DFT results

| compound | symmetry | case | theory | DOS within ~0.4 eV of EF [states/eV per atom] |
|---|---|---|---|---|
| iridium platinum nickel silicide Ir2PtNiSi4 | #6 | neutral platinum-site vacancy, 32-atom cell | PBE | 0.247 |